Computed values

[DFT-PBE] HTaO3 in R-3: computed direct band gap = 3.072 eV
[MACE-MPA-0 (machine-learned potential)] InSnO3Br in Pmmm, +0.8% (001) biaxial strain: energy difference ΔE with respect to the unstrained lattice = 1.562 meV per atom, half-trace of the in-plane stress tensor (compression negative) = 1.844 GPa
[rVV10] TaSiC2 in R3m: N(E) within ~0.2 eV of E_F = 0.386 states/eV per atom, mean Fermi speed = 3.668 10⁵ m/s
[DFT-PBE] ordered Ga0.5Al0.5P0.5Sb0.5 in P3m1: volume = 25.4 Å3/atom